DFT results

## TlRhVLi in F-43m
sX-LDA results
average volume per atom: 15 A^3/atom

## V6ZrHfGe4 in Amm2, (001)-plane biaxial strain: -2.4%
r2SCAN meta-GGA results
lattice constant a: 5.000 Å
cell parameter along the b axis: 4.996 Å
unit-cell parameter c: 14.31 Å
crystal density: 8.043 g/cm³
mean nearest-neighbour distance: 2.553 Å
min. V–1NN distance: 2.494 Å

## PtMn5 in Cmmm, shear strain of +1.12% between the [001] and [100] directions
DFT (PBEsol) results
DOS within ~0.4 eV of EF: 1.000 states/eV per atom
strain energy per atom: 1.035 meV/atom
shear component of the stress tensor: 2.526 GPa

## Ga2Pt4ZrMg in Amm2
r2SCAN meta-GGA results
average volume per atom: 16 A^3/atom

## ZrW2S5Te in P3m1
HSE06+D3(BJ) results
DOS within ~0.2 eV of EF: 0.171 states/eV per atom

## Ta2Hf3N5 in C2/m
r2SCAN meta-GGA results
crystal density: 14.37 g/cm³
mean nearest-neighbour distance: 2.207 Å
lattice constant a: 10.60 Å
cell parameter along the b axis: 3.155 Å
unit-cell parameter c: 7.665 Å
lattice parameter β (conventional cell): 119.2 deg

## Co2TiHfGe4 in P4mm
MACE-MPA-0 (machine-learned potential) results
bulk modulus: 129 GPa

## InB3N3P in Amm2
r2SCAN meta-GGA results
average volume per atom: 14 A^3/atom

## NiFeSe in P-3m1, lattice fixed to that of FeNiTe
rev-vdW-DF2 results
DOS within ~0.2 eV of EF: 0.757 states/eV per atom
spin polarisation in the vicinity of the Fermi level: -7.75 %
largest on-site spin moment: 2.534 μB
orbital magnetic moment of the most magnetic element: 0.053 μB

## Nb3Si2 in P4/mbm, (100)-plane biaxial strain: +1.6%
MS1 results
DOS within ~0.2 eV of EF: 0.627 states/eV per atom

## Al3Co4Nb in P4/mmm
MACE-MPA-0 (machine-learned potential) results
bulk modulus: 189 GPa

## Si2BiO3 in Cmcm
rev-vdW-DF2 results
DOS within ~0.4 eV of EF: 0.261 states/eV per atom

## HfCo4Ga3 in I4/mmm
PET-OMat-S (machine-learned potential) results
remark: without LO-TO splitting
top zone-centre optical mode: 251 cm^-1

## CSi4 in Imm2
r2SCAN meta-GGA results
DOS within ~0.2 eV of EF: 0.047 states/eV per atom
G_VRH: 89.18 GPa
Hill-averaged Young's modulus: 213.4 GPa
Poisson's ratio from the Hill-averaged bulk and shear moduli: 0.197
Vickers hardness (empirical model): 13.47 GPa
polycrystalline longitudinal sound velocity: 9.440 km/s

## RuNiAl2 in P4/mmm
HSE06 hybrid DFT results
ΔHf: -0.9 eV/atom

## ordered AlP0.8Sb0.2 in R3m
AM05 results
computed Eg: 0.0 eV

## SiCl4 in I-43m
rev-vdW-DF2 results
remark: doubtful: two programs disagree under rev-vdW-DF2
average volume per atom: 32 A^3/atom

## Mo2S2SeTe, two-dimensional structure, in-plane strain: +2.4%, biaxial
HSE06 hybrid DFT results
remark: doubtful: two programs disagree under PBEsol
absorptance of the freestanding film at 589 nm: 4.420 %
absorptance of the freestanding film at 193 nm: 13.69 %

## NiCoFe5 in Cm, (100)-plane biaxial strain: -4.5%
DFT (PBEsol) results
net spin moment: 2.1 μB per atom

## 2H-NbSe2 in P63/mmc, uniaxial [1-100] strain of +4.5%
HSE06+D3(BJ) results
DOS within ~0.2 eV of EF: 0.744 states/eV per atom
strain energy per atom: 18.37 meV/atom
uniaxial stress (tension positive): 6.627 GPa

## Co3Zr in Pm-3m, lattice fixed to that of ZrIr3
DFT (PBEsol) results
mean nearest-neighbour distance: 2.782 Å
average of the 12 shortest interatomic distances from the Co site: 2.782 Å

## YbRbSe2 in R-3m, (0001)-plane biaxial strain: -0.5%
DFT (PBEsol) results
remark: doubtful: two programs disagree under PBEsol
average volume per atom: 29 A^3/atom

## TiNb11 in Cmmm
DFT (PBEsol) results
average volume per atom: 17 A^3/atom

## Y6Ru4ZnCd in P4/mmm, -2.25% uniaxial strain along [001]
optPBE-vdW results
DOS within ~0.4 eV of EF: 0.643 states/eV per atom